DFT results

With hybrid DFT (HSE06), we obtain for cubic strontium titanium tantalum oxide Sr3Ti2Ta2O12 in Pn-3m a computed least direct gap of 3.53 eV, a density of 6.26 g/cm³ and an energy above competing phases of 32 meV/atom.

Calculations on Ga8Al7Ge2SiAs14 in Fmm2 with DFT (r2SCAN) yield a bulk modulus of 73 GPa.